First-principles data

compound & symmetry & method & remark & result \\
\hline
Ba7Ca8CdO16 & Pmn21 & r2SCAN0 & - & calculated band gap 4.03 eV \\
Cu1 P1 Se1 Si2 Zr2 & P4/nmm & r2SCAN+rVV10 & - & bulk modulus 117 GPa \\
Mo1 O6 Te1 & R-3 & r2SCAN+U & - & average volume per atom 12.1 Å^3/atom \\
N7 Sc4 Ti4 & R3m & r2SCAN meta-GGA & - & modulus of rigidity 163 GPa; elastic modulus (E) 394 GPa \\
thulium orthoniobate & C2/c & r2SCAN meta-GGA & 4f moments left out & magnetic moment 0.00 Bohr magnetons per atom \\
O2 Pb3 Y2 (103) & I4/mmm & r2SCAN meta-GGA & - & work function φ 3.61 eV \\
Ba8 Ca3 Hg1 O24 Se4 & Pm-3m & r2SCAN meta-GGA & - & average volume per atom 13.9 Å^3/atom \\
Ag15 N32 P15 Si1 Zn1 & I-4 & DFT (PBEsol) & - & volumetric mass density 6.27 g/cc; E_hull (compound itself excluded from the hull) 145 meV atom⁻¹ \\